Calculated properties

[r2SCAN on r2SCAN+rVV10 geometries] a-HfO2 with OH coverage of 6.7 nm⁻², surface O atom (bonded to H and Hf, and to Ta of the adsorbate; 0.2 Å above the adsorbate-free surface's top heavy atom) beside the adsorbed product of the step O-H* + Ta(NtBu)(NEt2)3 → O-Ta(NtBu)(NEt2)2* + HNEt2, coverage 0.84 per nm² (remark: one small patch, and a learned potential made the glass; the product may have lower forms): ground-state QTAIM charge of O = -1.33 e, O Bader charge (core-hole state, incl. hole charge) = -0.82 e
[DFT (r2SCAN)] monoclinic ZrO2 (P21/c, monoclinic), complex of a Ga atom occupying a Zr lattice site and a Ge atom occupying a Zr lattice site, charge -1, atom: O with 1 Ge at 1.88 Å and 2 Zr at 2.20 to 2.22 Å, 1.9 Å from the defect: O Bader charge q (ground state) = -1.30 e, O Bader charge variation ΔQ with respect to the perfect lattice = 0.06 e
[DFT (r2SCAN)] corundum (Al2O3), complex of a Ca atom occupying an Al lattice site and a F atom occupying an O lattice site, charge 0: q_Bader(O) for one atom 3.0 Å from the defect center = -1.67 e, mean Bader charge per atom for 2 O atoms lying 3.2 Å from the defect center = -1.65 e, q_Bader(O) for one atom 3.3 Å from the defect center = -1.67 e, q_Bader(O) for one atom 3.4 Å from the defect center = -1.67 e
[r2SCAN on r2SCAN+rVV10 geometries] hydroxylated hexagonal La2O3(0001), with 10.0 OH per nm², surface O atom (bonded to 3 La, and to Al of the adsorbate; 0.3 Å below the adsorbate-free surface's top heavy atom) beside the adsorbed product of the step O-AlMeCl* + H2O → O-AlCl(OH)* + CH4 (earlier: AlMe2Cl monomer binds at O-H and loses Me as CH4), coverage 0.83 per nm² (remark: one of several forms of this termination; the surface is metastable, as it has a lower form; the product may have lower forms; a little less sure, as it converged slowly): O Bader charge (core-hole state, incl. hole charge) = -0.88 e